First-principles data

Task: estimate the r²SCAN+rVV10 result for a loss peak (mostly the O-H stretch of hydrogen-bonded OH bonded to Si; the lower in wavenumber of 2 such) in the infrared difference spectrum (after less before, reacting groups only, field normal to the surface, 20 cm-1 line width) of the step Hf-O-H* + SiCl4 → Hf-O-SiCl3* + HCl (earlier: HfCl4 binds at O-H and loses Cl as HCl, then H2O replaces the grafted group's Cl with OH, releasing HCl (three times)) on SiO2(101) (α-cristobalite, 4.9 single silanols/nm²) (cell area 1.6 nm²) (remark: not checked against measurements; the product may have lower forms).
Answer: integrated IR intensity of a single line as high as the loss peak, per cell 67 km/mol

Q: What does r²SCAN+rVV10 give for a loss peak (mostly the Si-H stretch of SiH bonded to three Si) in the infrared difference spectrum (after less before, reacting groups only, field normal to the surface, 20 cm-1 line width) of the step Si-H* + MoCl5 → Si-MoCl4* + HCl on dimerized Si(100) slab (2×1 reconstruction, one terminal H per dimer atom) (cell area 1.2 nm²) (remark: not checked against measurements; this method's intensities are noisy on Si and Ge, and weak ones by twofold or more; the product may have lower forms)?
A: The integrated IR intensity of a single line as high as the loss peak, per cell is 85 km/mol.

Task: estimate the r²SCAN+rVV10 result for a loss peak (mostly the O-H stretch of OH bonded to two Al; the higher in wavenumber of 2 such) in the infrared difference spectrum (after less before, reacting groups only, field normal to the surface, 20 cm-1 line width) of the step O-H* + Hf(OMe)4 → O-Hf(OMe)3* + MeOH on (0001)-oriented α-Al2O3 with a hydroxylated surface (15.3 bridging OH sites/nm²) (cell area 1.4 nm²) (remark: not checked against measurements; the product may have lower forms).
Answer: integrated IR intensity of a single line as high as the loss peak, per cell 25 km/mol

Task: estimate the r²SCAN+rVV10 result for a loss peak (mostly the Ge-H stretch of GeH bonded to three Ge; the higher in wavenumber of 2 such) in the infrared difference spectrum (after less before, reacting groups only, field normal to the surface, 20 cm-1 line width) of the step H2S(g) → SH* + H* (at two bonded surface atoms (bare Ge and bare Ge)) on H/Ge(110) (H-capped everywhere but the reacting site) (cell area 1.4 nm²) (remark: not checked against measurements; this method's intensities are noisy on Si and Ge, and weak ones by twofold or more; the product may have lower forms).
Answer: integrated IR intensity of a single line as high as the loss peak, per cell 3.7 km/mol